First-principles data

formula & system & method & remark & result \\
\hline
aqueous SiH$_2$(OH)-SnH$_3$ + HF reaction (Si–Sn cleavage, SiGeSn cluster model) & 1 M etchant, 3 more waters treated explicitly, associative channel & r2SCAN-D4/SMD//B3LYP-D4 & this method missed its lab check & Gibbs energy barrier at 25 °C (largest rise from the reactants or any minimum reached first) 50.1 kJ/mol; log10 of the Eyring rate per bond in s⁻¹ (25 °C, 1 mol/L of etchant) 4.0 \\
Si–Si bond rupture in aqueous medium with HF$_2$⁻ as the etching species (silicon represented by the cluster SiH$_2$(OH)–SiH$_2$OH) & 1 M etchant, 3 more waters treated explicitly, associative channel & ωB97M-V/SMD//B3LYP-D4 & this method missed its lab check & Gibbs energy barrier at 25 °C (largest rise from the reactants or any minimum reached first) 67.6 kJ/mol; log10 of the Eyring rate per bond in s⁻¹ (25 °C, 1 mol/L of etchant) 0.9; log10 of the second-order Eyring rate constant per bond in L mol⁻¹ s⁻¹ (25 °C, dilute limit) 0.9 \\
aqueous cleavage of the Si-H bond of Si-H on the dimer of a nine-atom cage cut from Si(100) and capped with H (a cluster model of silicon) by F⁻ & 1 M etchant, 3 more waters treated explicitly, associative channel & PBE0-D3(BJ)/SMD//B3LYP-D4 & this method missed its lab check; B3LYP-D4 and ωB97M-V disagree, so the saddle may be misplaced; a lower path may exist & Gibbs energy barrier at 25 °C (largest rise from the reactants or any minimum reached first) 146.2 kJ/mol; log10 of the Eyring rate per bond in s⁻¹ (25 °C, 1 mol/L of etchant) -12.8 \\
splitting of the silicon–hydrogen bond of Si(SiH$_3$)$_3$–H (a cluster mimicking silicon) by the F⁻ anion in water & with 3 extra water molecules treated explicitly, 1 mol L⁻¹ etchant, direct pathway involving no adduct & DLPNO-CCSD(T)/CBS//B3LYP-D4 plus ωB97M-V/SMD solvation & this method missed its lab check & Gibbs energy barrier at 25 °C (largest rise from the reactants or any minimum reached first) 140.4 kJ/mol; log10 of the Eyring rate per bond in s⁻¹ (25 °C, 1 mol/L of etchant) -11.8 \\